Cu adatom at a close-packed step on Cu(100) with Ta at alternate step-edge sites | GGA-PBEsol (remark: the added element's arrangement is assumed) | adsorption energy difference between the foot of the step and the terrace (step minus terrace, negative if the step is favored): -0.475 eV